Calculated properties

Ba2BiTaO6 [Pmm2] / DFT (PBE) / longest distance from Bi to its first shell of neighbours: 2.455 Å
Rb2VOF5 [Cmcm, #63] / PBE+U / lattice constant a: 8.820 Å / lattice constant b: 8.925 Å / lattice constant c: 8.596 Å
ScAlO3 [R3c, #161] / HSE03 / computed band gap: 6.38 eV
zinc-blende GaAs [F-43m, #216], -3% [001] uniaxial strain / GW (G0W0@LDA) (remark: doubtful: a single step from semilocal orbitals may not be sound here) / computed smallest direct gap: 0.385 eV [lab value: unstrained GaAs (F-43m): band gap = 1.42 eV (298 K, direct)]
SnSi4C5 [P3m1, #156], -0.75% biaxial strain parallel to (0001) / HSE06@PBE / computed band gap: 1.63 eV
WVTe4, freestanding sheet, in the WMoTe4 lattice / r2SCAN meta-GGA / net magnetic moment: 0.17 μB per atom
Sn2GeSi2 [Imm2, #44], +2.4% [100] uniaxial strain / LAK / energy relative to the unstrained cell: 5.078 meV/atom / uniaxial stress, positive in tension: 2.458 GPa
InTe [I4/mcm, #140], +3% (001) biaxial strain, out-of-plane dimension fixed / DFT-LDA / lowest optical phonon at the zone centre (negative if imaginary): -49.09 cm⁻¹